Simulation summary

r2SCAN predicts that BrCl3KNa2Tl in Pm (ε_biax = -1.5% in the (001) plane) has a volume of 27.5 Å³ per atom.
r2SCAN predicts that ordered Ga0.8Al0.2N in I-4m2 (with the lattice vectors of In4AlN5) has a minimum optical phonon frequency ω_min at the Γ point (imaginary modes negative) of 98.22 1/cm.